{"compound": "5-layer WSe2 slab with the stacking sequence AbA-BcB-AbA-CaC-AbA", "system": "anion positions in capital letters, lowest atomic plane first", "method": "r2SCAN+rVV10", "lattice constant (fixed at the lone layer's) [Å]": 3.303, "electrostatic potential step (vacuum above minus below) [mV]": 1.5, "out-of-plane 2D polarization (positive upward) [pC/m]": 0.013}
{"compound": "antiparallel bilayer of MoSe2 sliding from AbA BaB to AbA CbC stacking", "system": "anion positions in capital letters, lowest atomic plane first", "method": "optB86b-vdW", "remark": "not checked against measurements", "lattice constant (fixed at the lone layer's) [Å]": 3.291}
{"compound": "MoS2 (5 ML, layer sequence AbA CaC AbA CaC AbA)", "system": "anion positions in capital letters, lowest atomic plane first", "method": "optB86b-vdW", "remark": "not checked against measurements", "lattice constant (fixed at the lone layer's) [Å]": 3.161, "interlayer binding energy (per interface) [meV/Å²]": 25.22, "electrostatic potential step (vacuum above minus below) [mV]": 0.0, "out-of-plane 2D polarization (positive upward) [pC/m]": 0.000}
{"compound": "5-layer stack of WS2 in AbA BcB CbC BaB AcA stacking", "system": "anion positions in capital letters, lowest atomic plane first", "method": "DFT (LDA)", "remark": "not checked against measurements", "lattice constant (fixed at the lone layer's) [Å]": 3.131, "electrostatic potential step (vacuum above minus below) [mV]": -237.5, "out-of-plane 2D polarization (positive upward) [pC/m]": -2.103}
{"compound": "R-stacked bilayer BN switching from Ab Bc to Ab Ca stacking by interlayer sliding", "system": "biaxial strain of -1%, stacking sequence read from the bottom up, capital letters denote anions", "method": "rev-vdW-DF2", "remark": "not checked against measurements", "lattice constant (fixed at the lone layer's with this strain) [Å]": 2.484, "change in the electrostatic potential step (vacuum above minus below) [mV]": -254.2, "switchable 2D polarization (half the magnitude of the change in the vertical dipole per area) [pC/m]": 1.125, "2D elastic constant C11 of one layer [N/m]": 309.0, "2D elastic constant C12 of one layer [N/m]": 76.3}
{"compound": "4-layer stack of InSe in AbbA BccB CaaC AbbA stacking", "system": "anion positions in capital letters, lowest atomic plane first", "method": "optB86b-vdW", "remark": "not checked against measurements", "lattice constant (fixed at the lone layer's) [Å]": 4.022, "interlayer binding energy (per interface) [meV/Å²]": 18.83, "electrostatic potential step (vacuum above minus below) [mV]": -20.9, "out-of-plane 2D polarization (positive upward) [pC/m]": -0.185}